First-principles data

DFT (r2SCAN) gives Gd3Ir7B2 in R-3m a shear modulus G of 84 GPa and a modulus of elasticity of 224 GPa.